compound & space group & system & method & result & measured \\
\hline
Ba3Sr2Cr5O14 & #164 & - & PBE+U & unit-cell edge length a 5.737 angstrom; c-axis length 12.13 angstrom & - \\
Mg17La2 & P63/mmc & -3% biaxial strain in the (11-20) plane & PBE & unit-cell edge length a 10.17 angstrom; c-axis length 9.850 angstrom; mass per unit volume 2.544 g/cm3; average nearest-neighbour interatomic distance 2.988 angstrom; smallest first-neighbour distance of lanthanum 3.440 angstrom; longest La–neighbour distance in the first coordination sphere 3.988 angstrom & unstrained Mg17La2 (hexagonal, P63/mmc): a = 10.36, c = 10.24 Å \\